{"formula": "kaolinite Al2Si2O5(OH)4", "xc": "r²SCAN+rVV10 and r²SCAN", "remark": "signs depend on the cell's orientation", "piezoelectric tensor component e31 [C/m2]": -0.18, "piezoelectric tensor component e32 [C/m2]": -0.27, "piezoelectric tensor component e33 [C/m2]": -0.73, "piezoelectric tensor component e34 [C/m2]": -0.21, "piezoelectric tensor component e35 [C/m2]": 0.06, "piezoelectric tensor component e36 [C/m2]": 0.07}
{"formula": "Cu6TaNbSe8 (copper tantalum niobium selenide)", "sg": "F-43m, #216", "xc": "DFT-r2SCAN", "remark": "signs depend on the cell's orientation", "piezoelectric tensor component e14 [C/m2]": 0.11}
{"formula": "Sr2CaP2 (strontium calcium phosphide)", "sg": "Cmc21, #36", "xc": "r²SCAN+rVV10 and r²SCAN", "remark": "signs depend on the cell's orientation", "piezoelectric tensor component e15 [C/m2]": 0.26, "piezoelectric tensor component e24 [C/m2]": -0.07, "piezoelectric tensor component e31 [C/m2]": 0.23, "piezoelectric tensor component e32 [C/m2]": -0.13, "piezoelectric tensor component e33 [C/m2]": 0.10}
{"formula": "21R-SiC", "xc": "DFT-r2SCAN", "remark": "signs depend on the cell's orientation", "piezoelectric tensor component e15 [C/m2]": 0.03, "piezoelectric tensor component e22 [C/m2]": -0.01, "piezoelectric tensor component e31 [C/m2]": 0.00, "piezoelectric tensor component e33 [C/m2]": 0.02}
{"formula": "WTeSe", "sg": "P-6m2, #187", "xc": "r²SCAN+rVV10 and r²SCAN", "remark": "signs depend on the cell's orientation", "piezoelectric tensor component e22 [C/m2]": 0.05}
{"formula": "ZnInGaTeS3", "sg": "P1, #1", "xc": "r²SCAN+rVV10 and r²SCAN", "remark": "signs depend on the cell's orientation", "piezoelectric tensor component e11 [C/m2]": 0.07, "piezoelectric tensor component e12 [C/m2]": 0.04, "piezoelectric tensor component e13 [C/m2]": 0.05, "piezoelectric tensor component e14 [C/m2]": -0.15, "piezoelectric tensor component e15 [C/m2]": 0.05, "piezoelectric tensor component e16 [C/m2]": 0.00}
{"formula": "Na6Pb3P4S16", "sg": "R3m, #160", "xc": "DFT-r2SCAN", "remark": "signs depend on the cell's orientation", "piezoelectric tensor component e15 [C/m2]": 0.10, "piezoelectric tensor component e22 [C/m2]": 0.22, "piezoelectric tensor component e31 [C/m2]": 0.36, "piezoelectric tensor component e33 [C/m2]": 0.41}
{"formula": "SrPdWO6 (strontium palladium tungsten oxide)", "sg": "P312, #149", "xc": "DFT-r2SCAN", "remark": "signs depend on the cell's orientation", "piezoelectric tensor component e14 [C/m2]": -0.18, "piezoelectric tensor component e22 [C/m2]": -0.23}